When La interface diffusion at the Rh(111) ∥ α-Al₂O₃(0001) CSL interface (Al-terminated) (lattices matched 3:1 by surface cells, in-plane rotation 30°, Al₂O₃ lattice strained to fit by -2.2% and -2.2%) is calculated with r2SCAN meta-GGA (remark: this method missed its lab check; an idealized interface; the cell's two interfaces act on each other across the thin layer), the relative energy of substitutional La, referenced to the most stable La state there is 0.72 eV and the ΔE(La_Rh–V_Rh) vs. the lowest-energy La configuration there is 0.00 eV.
When diffusion of La through the fcc Rh lattice is calculated with DFT (PBEsol) (remark: the same calculation in r2SCAN missed its lab check), the relative energy of substitutional La, referenced to the most stable La state there is 0.00 eV and the ΔE(La_Rh–V_Rh) vs. the lowest-energy La configuration there is 0.90 eV.